Computed values

We ran r2SCAN+rVV10 on potassium pentafluoroantimonate(III) (Cmcm) and found that its formation enthalpy is -2.87 eV per atom. We ran r2SCAN+rVV10 on CaPoI (P4/nmm) and found that its formation enthalpy is -1.35 eV per atom.